Within HSE06, Ba2SrW2O9 (space group R-3m) (remark: doubtful: it includes the strain energy of another functional's geometry) is found to have an energy of mixing from Ba3W2O9 and Sr3W2O9 in the R-3m structure of -8.704 meV/atom.